DFT-LDA predicts that a neutral missing Cd atom (v<sub>Cd</sub>) (next to 1 S and 3 Se) in MgCdSSe in Pm (32-atom simulation cell) has a calculated maximum gap around the Fermi energy of 1.215 eV and a calculated energy gap between occupied and unoccupied states of 1.215 eV.